Calculated properties

* Ti₃SiO₈ (Pm): GW (G0W0 from PBEsol) theoretical maximum gap around the Fermi energy 4.971 eV, theoretical gap between the highest occupied and lowest unoccupied levels 4.971 eV
* Mg₂AgGaSe₄ (I4̄2m): HSE06 V/N 26 Å3/atom
* In₄BiP₃ (Imma): r²SCAN formation energy from the elements -0.2 eV atom⁻¹
* RuAl2 (I4/mmm), Rh substituting for Al, 1 in 18: MACE-MPA-0 (machine-learned potential) substitutional energy 0.5 eV
* Nb₂GaC MAX phase (P6₃/mmc), Pb substituting for Ga (PbGa), 1 in 8: GGA-PBEsol N(E) within ~0.4 eV of E_F 0.419 states/eV per atom
* CuGeSiP₃(010) slab (Cm), 5.6 Å film: GGA-PBEsol vacuum work function 5.2 eV
* Ru₃Ag₂Cu₂ (P1̄): HSE06 theoretical band gap 0.0 eV
* Cu2ZnSiS3Se (Cm), Co substituting for Cu, 1 in 8: r²SCAN net spin magnetisation per cell 2 μB, max. atomic spin moment m_s 1.762 μB
* ScAgSn₂Se₄ (P2/m), Co substituting for Ag (CoAg), 1 in 4: HSE06 (remark: doubtful: the cells may differ in a second way, such as a distortion that only some of them made, so their differences needn't come from the stated change) theoretical maximum gap around the Fermi energy 0.757 eV, theoretical gap between the highest occupied and lowest unoccupied levels 0.757 eV
* ScOI, S substituting for O (SO) (site 2 of 2) in a sheet, 1 in 8: rev-vdW-DF2 (remark: doubtful) VBM depth below vacuum 6.1 eV
* MgCd5ZnTe7 (R3m), Cl substituting for Te (site 5 of 7), 1 in 21: r²SCAN a-axis length 4.581 Å, lattice parameter c 78.65 Å, mean dopant–neighbour distance over the 4 closest atoms 2.812 Å, relative change in volume per atom -0.121 %
* LaZnRhGe₂ (I4̄m2), neutral Rh vacancy (VRh), 25-atom cell: r²SCAN mean outward displacement of first-shell atoms from the defect site 0.043 Å, max. displacement of host atoms 0.135 Å